1. Ge, substitutional vanadium dopant, minimum-energy configuration at every charge state: DFT-HSE06 relaxation volume in charge state -1 with the Fermi level at the valence band maximum 5.6 Å3, ΔV_rel (q = -1, EF = EC) -2.5 Å3, rate of change of the formation energy with equibiaxial tensile strain in (001), charge -1, Fermi level at the top of the valence band -33 meV/%, rate of change of formation energy with axial tensile strain, stress applied along [110] only, charge -1, electron chemical potential at the valence band maximum -16 meV/%
2. ordered Hf0.5Zr0.5O2 (Pc), fluorine-lanthanum pair (F_{O}–La_{Hf}), chemically ordered alloy, most stable configuration at every charge state: DD-r²SCAN (remark: not checked against measurements) Ω_rel at q = 0 13.7 Å3, dE_f/dε for biaxial strain in the (001) plane, tension positive, q = 0 -264 meV/%, strain derivative of the defect formation energy under uniaxial tension along [100], charge state 0 -71 meV/%
3. alpha-quartz SiO2 (P3_221), fluorine-magnesium pair (F_{O}–Mg_{Si}), minimum-energy configuration at every charge state: DFT-HSE06 (remark: not checked against measurements) Ω_rel at q = 0 17.9 Å3
4. GaAs, magnesium-hydrogen pair (Mg_{Ga}–H_{i}), minimum-energy configuration at every charge state: DD-r²SCAN Ω_rel at q = 0 16.0 Å3, biaxial strain coefficient of the defect formation energy ((001) plane, tensile positive), lowest value over all orientations, charge state 0 -94 meV/%, (dE_f/dε_∥)_max over orientations, (001) biaxial strain, tension positive, q = 0 -69 meV/%, dE_f/dε for uniaxial stress ∥ [110] (ε > 0 in tension, q = 0, min. over orientations) -47 meV/%, highest slope of formation energy vs. tensile strain among defect orientations, uniaxial stress along [110], charge 0 -21 meV/%
5. Si, aluminum-tellurium pair (Al_{Si}–Te_{Si}), minimum-energy configuration at every charge state: DFT-HSE06 relaxation volume in charge state +1 with the Fermi level at the valence band maximum 17.4 Å3, ΔV_rel (q = +1, EF = EC) 14.6 Å3, rate of change of the formation energy with equibiaxial tensile strain in (001), charge +1, Fermi level at the top of the valence band -134 meV/%, strain derivative of the defect formation energy for uniaxial stress along [110] (tensile strain positive), charge state +1, EF at the VBM, minimum over defect orientations -68 meV/%, maximum strain derivative of the defect formation energy over orientations, uniaxial tension along [110], charge state +1, Fermi level at the VBM -57 meV/%
6. β-Si3N4, aluminum-boron pair (Al_{Si}–B_{Si}), minimum-energy configuration at every charge state: DFT-r2SCAN (remark: the pair may not be bound; not checked against measurements) relaxation volume in charge state -2 with the Fermi level at the valence band maximum -1.8 Å3, ΔV_rel (q = -2, EF = EC) -6.4 Å3, rate of change of the formation energy with equibiaxial tensile strain in (001), charge -2, Fermi level at the top of the valence band 68 meV/%, strain derivative of the defect formation energy for uniaxial stress along [100] (tensile strain positive), charge state -2, EF at the VBM, minimum over defect orientations -2 meV/%, maximum strain derivative of the defect formation energy over orientations, uniaxial tension along [100], charge state -2, Fermi level at the VBM 37 meV/%
7. beta-Ga2O3, carbon-zinc pair (C_{O}–Zn_{Ga}), minimum-energy configuration at every charge state: DD-r²SCAN (remark: not checked against measurements) Ω_rel at q = 0 7.8 Å3
8. HfB2 (P6/mmm), H trapped at a vacancy of Hf, H next to 1 B: DFT-r2SCAN (remark: rough, from a coarse k-mesh) relaxation volume ΔV_rel -2.6 Å3
9. monoclinic HfO2, sulfur-vacancy pair (S_{O}–V_{Hf}), minimum-energy configuration at every charge state: DFT-r2SCAN (remark: not checked against measurements) relaxation volume in charge state -4 with the Fermi level at the valence band maximum 10.5 Å3, ΔV_rel (q = -4, EF = EC) 7.0 Å3, rate of change of the formation energy with equibiaxial tensile strain in (001), charge -4, Fermi level at the top of the valence band -308 meV/%, rate of change of formation energy with axial tensile strain, stress applied along [100] only, charge -4, electron chemical potential at the valence band maximum -178 meV/%
10. wurtzite BeO (P6_3mc), boron-fluorine pair (B_{Be}–F_{O}), minimum-energy configuration at every charge state: DFT-r2SCAN (remark: not checked against measurements) relaxation volume in charge state -1 with the Fermi level at the valence band maximum 10.7 Å3, ΔV_rel (q = -1, EF = EC) 2.8 Å3, rate of change of the formation energy with equibiaxial tensile strain in (001), charge -1, Fermi level at the top of the valence band -338 meV/%, strain derivative of the defect formation energy for uniaxial stress along [100] (tensile strain positive), charge state -1, EF at the VBM, minimum over defect orientations -148 meV/%, maximum strain derivative of the defect formation energy over orientations, uniaxial tension along [100], charge state -1, Fermi level at the VBM -93 meV/%
11. MgO, lithium-sodium pair (Li_{Mg}–Na_{Mg}), minimum-energy configuration at every charge state: DFT-r2SCAN (remark: the pair may not be bound; not checked against measurements) relaxation volume in charge state -2 with the Fermi level at the valence band maximum 7.2 Å3, ΔV_rel (q = -2, EF = EC) -12.4 Å3, biaxial strain coefficient of the defect formation energy ((001) plane, tensile positive), lowest value over all orientations, charge state -2, Fermi energy at the valence-band edge -109 meV/%, upper bound over defect orientations of the formation energy change per unit tensile biaxial strain in the (001) plane, charge -2, Fermi level at VBM -101 meV/%, strain derivative of the defect formation energy for uniaxial stress along [110] (tensile strain positive), charge state -2, EF at the VBM, minimum over defect orientations -56 meV/%, maximum strain derivative of the defect formation energy over orientations, uniaxial tension along [110], charge state -2, Fermi level at the VBM -48 meV/%